orthorhombic Pd₆CuZn₂ (Fmmm); PET-OMAD-S (machine-learned potential); lowest optical phonon at the zone centre (negative if imaginary) 97.61 cm⁻¹
rhombohedral ordered Sr₀.₃₇₅Ca₀.₆₂₅ (R3̄m); MACE-MPA-0 (machine-learned potential); lowest optical phonon at the zone centre (negative if imaginary) 17.60 cm⁻¹